Simulation summary

At the LDA level, Na_Ba (12-fold site) in Ba₃O₉Ti₄ (R3̄m) (1 in 6) (remark: doubtful: it includes the strain energy of another functional's geometry) shows a substitutional energy of 1.86 eV.
According to r2SCAN, O_N (site 2 of 3) in Hf₃N₆TiZr₂ (P3̄m1) (1 in 24) has a substitutional energy of -1.23 eV.
At the r2SCAN level, Ni_Pt in AsPt (P3̄m1) (1 in 18) shows a substitutional energy of 0.74 eV.
At the HSE06 level, Ru_Hf in cotunnite HfO₂ (Pnma) (1 in 8) (remark: doubtful) shows a substitutional energy of 9.03 eV.
At the MS0 level, V substituting for W in Rh2WO6 (P42/mnm) (1 in 4) (remark: doubtful: it includes the strain energy of another functional's geometry) shows a substitutional energy of -0.37 eV.
According to SG4, Se_Te in Sc₇Te (Cmcm) (1 in 4) (remark: doubtful: it includes the strain energy of another functional's geometry) has a substitutional energy of -0.64 eV.
At the r2SCAN level, bismuth substituting for aluminum in AlPt3 (P4/mbm) (1 in 8) shows a substitutional energy of 3.20 eV.
At the PBEsol level, Ag_Cu (next to 2 Al, 8 Cu and 2 Ni) in AlCu₆Ni (P4/mmm) (1 in 24) shows a substitutional energy of 0.54 eV.
At the vdW-DF-cx level, Na_Sr in cubic perovskite O₃SiSr (1 in 8) shows a substitutional energy of 4.25 eV.
According to PET-OMat-S (machine-learned potential), La_Gd (site 2 of 3) in B-type Gd₂O₃ (1 in 12) has a substitutional energy of 0.15 eV.
At the r2SCAN level, P_As (site 1 of 2) in As₃In₄N (Amm2) (1 in 12) shows a substitutional energy of -0.01 eV.
At the r2SCAN+SOC level, Sn_Ti (site 1 of 4) in C₂N₃Ti₄V (R3m) (1 in 16) shows a substitutional energy of 6.94 eV.
According to HSE06, Zn_Pt in Cu₃Pt₂ (C2/m) (1 in 12) (remark: doubtful: it includes the strain energy of another functional's geometry) has a substitutional energy of -0.65 eV.
At the r2SCAN level, Si_As (site 1 of 2) in As₂LaO₈Sr (I4̄) (1 in 4) shows a substitutional energy of -2.09 eV.
At the HSE06 level, Sr_Ca in CaCl₃K (Cmcm) (1 in 6) (remark: doubtful: it includes the strain energy of another functional's geometry) shows a substitutional energy of -0.11 eV.
At the SevenNet-l3i5 (machine-learned potential) level, Ge_Sb in La₃O₃Sb (P1̄) (1 in 4) shows a substitutional energy of 1.35 eV.
According to HSE06, Ti_Sc in GeRhSc (Pnma) (1 in 8) has a substitutional energy of 0.95 eV.
According to r2SCAN+D3(BJ), Bi substituting for Pt (site 3 of 4) in SnPt4S7Se3 (P3m1) (1 in 12) has a substitutional energy of 1.35 eV.
According to HSE06, W_Sn in stannite Cu₂S₄SnZn (1 in 5) has a substitutional energy of 1.28 eV.
According to PET-MAD-S 1.6 (machine-learned potential), Pb_Nb in Z-phase CrNNb (1 in 8) has a substitutional energy of 6.97 eV.
At the WC level, P_As in AsCa₂Rh₂ (P1̄) (1 in 6) (remark: doubtful: it includes the strain energy of another functional's geometry) shows a substitutional energy of -0.52 eV.
At the r2SCAN level, Se substituting for Mg in akimotoite (MgSiO3) (R-3) (1 in 14) shows a substitutional energy of 9.31 eV.
According to optB88-vdW, Ni_Cu in BCCuY (P4/nmm) (1 in 8) (remark: doubtful: it includes the strain energy of another functional's geometry) has a substitutional energy of -0.56 eV.
At the r2SCAN+SOC level, Al_Si in PtSi₂ (Pnnm) (1 in 16) (remark: doubtful: it includes the strain energy of another functional's geometry) shows a substitutional energy of 0.01 eV.
At the HSE06 level, Sn_Sb in Al₃Sb₃Ti₁₀ (P6̄2m) (1 in 6) shows a substitutional energy of 0.69 eV.
At the r2SCAN level, Ge_In in Ba₂In₂O₅ (C2/c) (1 in 8) shows a substitutional energy of 0.21 eV.
According to SevenNet-0 (machine-learned potential), Cd_Ca in Au₂CaSr₂ (P4/mbm) (1 in 6) has a substitutional energy of -0.19 eV.
According to r2SCAN, Pb_Sn in Cd₃Se₄Sn (I4̄2m) (1 in 4) has a substitutional energy of -0.65 eV.
At the MS1 level, As substituting for Al in Ta2AlC MAX phase (P63/mmc) (1 in 8) (remark: doubtful: it includes the strain energy of another functional's geometry) shows a substitutional energy of 0.91 eV.
According to SOGGA, Mo substituting for Zr in ZrPdAg (P4/nmm) (1 in 8) has a substitutional energy of 1.11 eV.
At the MACE-MPA-0 (machine-learned potential) level, Al_Zn (3-fold site) in Ca₃RhZn₃ (P1̄) (1 in 12) shows a substitutional energy of -0.59 eV.
At the optB88-vdW level, Zn substituting for Si in SrAl3Si (I4mm) (1 in 5) (remark: doubtful: it includes the strain energy of another functional's geometry) shows a substitutional energy of -0.46 eV.